DFT results

When the reaction SiH(CH3)3* → Si(CH3)3* + H* on Mo(110) precovered with 2.3 (Cp) per nm² (1.75 nm² cell) is calculated with rev-vdW-DF2, the Si-H distance in the transition state (breaking bond) is 1.61 Å, the magnitude of the transition state's imaginary frequency (rigid slab) is 90 cm-1, the net Bader charge on the adsorbate in the transition state is -0.15 e and the zero-point correction to the forward barrier is -0.01 eV. We ran ωB97X-D3(BJ) on the gas-phase oxidative addition Rh(hfac)(CO)₂ + HCl → RhH(hfac)Cl(CO)₂ (hfac: hexafluoroacetylacetonate) and found that its reaction entropy at 298 K and 1 bar is -143.5 J/(mol K) and its zero-point contribution to the reaction enthalpy is 9.7 kJ/mol. We ran rev-vdW-DF2 on N₂H₄* → 2 NH₂* on NH-precovered Ir(211) (9.1 NH/nm²) (simulation cell of 1.09 nm² in the surface plane) (remark: this method missed its lab check on clean surfaces' barriers; the layer rearranges into a higher form than its reference, and a lower one may exist; the barrier may be too high, as the path starts above the reactants' lowest state; the saddle has no imaginary mode on a rigid slab; the barrier may be too low, as DFT didn't follow the whole path) and found that its reverse activation barrier from the separately adsorbed products is 2.01 eV. When the (Sc_Hf + C_O) complex in HfO₂ [Pca2₁] (charge +3, at a 3-fold site of O, C1 symmetry, local vibrational mode: the highest of 3) is calculated with r2SCAN, the share of the mode's kinetic energy (on the defect's C) is 0.64, the share of the mode's kinetic energy (on an O 1.31 Å from the defect's C) is 0.27 and the share of the mode's kinetic energy (on an O 1.33 Å from the defect's C) is 0.09. We ran r²SCAN+rVV10 on the etch step SF6(g) → F (on 1 Si) + SF5 (near the surface, with no covalent bond to it), with the surface's N-Si and N-Si parted (SF6 breaking its S-F bond) on pristine β-Si₃N₄(10-10) (periodic slab with a lateral area of 1.32 nm²) (remark: not checked against measurements; no saddle was found; the barrier from the intact adsorbed state is unknown) and found that its activation barrier (from the start of the path) is 0.00 eV. We ran r2SCAN on Ir migration by the vacancy mechanism in MoN [Pnma] (on Mo's site, paired with a vacancy of Mo, axes b < c < a) (remark: not checked against measurements; the perfect host can distort, which makes this less sure) and found that its solute-vacancy binding energy (positive if they attract) is 0.63 eV. When initially bare tetragonal SrTiO3(001), TiO2-ended, after replacing 14.9 O per nm² by S (lateral cell area of 1.21 nm²) is calculated with RPBE//r²SCAN+rVV10 (remark: a rebuilt layer, which a real surface needn't reach), the shift of the vacuum level from the unmodified surface (against the potential deep in the slab) is 1.26 eV. When scission of surface-bound CH₂CCH into surface-bound CH₂ and CHC on the Hf/N termination of HfN(100) is calculated with r²SCAN+rVV10//rev-vdW-DF2 (remark: the same calculation in rev-vdW-DF2 missed its lab check), the activation barrier from the adsorbed reactant is 1.14 eV.